Crystal  Symmetry  System  Method  Remark  E_vac − E_VBM [eV]
La3Mn2Sb3O14(10-14) slab  R-3m, no. 166  top layer half a plane of O, then 2 O and LaMn2Sb, from the bulk band edges  r2SCAN+U  -  4.94
Tl2CS3(11-1) slab  C2/c, no. 15  top layer S, then TlS, from the bulk band edges  r2SCAN+rVV10  -  5.44
MgZn3O4  Cm  (11-1) surface, ending in Zn2O2 over MgZnO2, from the bulk band edges  r²SCAN  -  6.35
Sr2Co(PO4)2(100) slab  P2_1/c, no. 14  top layer half a plane of Sr2O2, then PO, from the bulk band edges  r2SCAN+U  -  5.23
Ag2CdSiSe2S2(110) slab  C2, no. 5  top layer half a plane of Cd, then S, from the bulk band edges  HSE  -  5.97
MgCdSi2As4(001) slab  I-4, no. 82  top layer half a plane of CdSi, then 2 As, from the bulk band edges  HSE  -  5.07
cubic LaAlO3(100) slab  -  top layer half a plane of LaO, then AlO2, from the bulk band edges  HSE  -  4.75
Y3ScO6(10-11) slab  R-3, no. 148  top layer half a plane of Y, then O and O, from the bulk band edges  r²SCAN  -  5.46
delafossite CuScO2(11-20) slab  R-3m, no. 166  top layer CuScO2, then CuScO2, from the bulk band edges  HSE  -  4.81
PbC2O4·2H2O(100) slab  Pnma, no. 62  top layer 2 O, then 2 H, from the bulk band edges  HSE  -  6.50
Bi2TiO5  Pnma  (001) surface, ending in Bi over O and O, from the bulk band edges  HSE  -  5.44
BaLa2MnS5(102) slab  I4/mcm, no. 140  top layer La, then S, from the bulk band edges  HSE  -  5.33
Ag2Al2SeS3  C2  (110) surface, ending in Ag over S, from the bulk band edges  HSE  -  6.53
ordered SrSe0.5S0.5(110) slab  P4/mmm, no. 123  top layer Sr2SeS, then Sr2SeS, from the bulk band edges  HSE  -  5.13
ordered AlSb0.25As0.75(210) slab  P-43m, no. 215  top layer Al, then SbAs, from the bulk band edges  HSE  -  5.29
rhombohedral BaTiO3(11-20) slab  -  top layer half a plane of O, then BaTiO, from the bulk band edges  r²SCAN  -  6.22
Cu(O2)F3(001) slab  P2/m, no. 10  top layer O, then O, from the bulk band edges  HSE  -  8.27
CsNa2BO3(110) slab  Pmmn, no. 59  top layer half a plane of Cs, then Na, from the bulk band edges  HSE  -  3.66
half-Heusler TiRhSb(100) slab  F-43m, no. 216  top layer half a plane of Rh, then TiSb, from the bulk band edges  r²SCAN  -  4.36
Cu2HgGeSeS3(110) slab  Cm, no. 8  top layer half a plane of Hg, then Se, from the bulk band edges  HSE  -  5.28
BaPr2MnS5(102) slab  I4/mcm, no. 140  top layer Pr, then S, from the bulk band edges  HSE  4f levels left out  5.40
CsAuCl4  C2/c  (001) surface, ending in half a plane of Cs over Cl, from the bulk band edges  r2SCAN+rVV10  -  6.37
Cs2Li3GaO4(001) slab  Ibam, no. 72  top layer half a plane of Cs, then 2 O, from the bulk band edges  r²SCAN  -  2.33
CaNi(CO3)2(0001) slab  R-3, no. 148  top layer half a plane of Ni, then CO3, from the bulk band edges  HSE  -  7.56